Computed values

When the isolated neutral N–Pb diatomic system (lowest electronic state found, relative to the separate atoms) is calculated with scalar-relativistic PBE0 (remark: not checked against measurements), the potential energy of interaction with the atoms 0.2 Å apart is 9043.1 eV, the potential energy of interaction with the atoms 0.25 Å apart is 5633.2 eV, the potential energy of interaction with the atoms 0.3 Å apart is 3668.4 eV, the potential energy of interaction with the atoms 0.35 Å apart is 2477.6 eV, the potential energy of interaction with the atoms 0.4 Å apart is 1738.5 eV and the potential energy of interaction with the atoms 0.45 Å apart is 1256.4 eV.
We ran r²SCAN on B on Si's site next to S on O's site in alpha-quartz SiO2 (P3221) (charge 0, C1 symmetry, local vibrational mode: the 4th highest of 4, in a phonon gap) (remark: its lab check passed, but had no case like this; may lie within the host's longitudinal optical band) and found that its harmonic vibrational frequency shift on substituting ¹⁰B for the defect's ¹¹B is 8.5 cm^-1.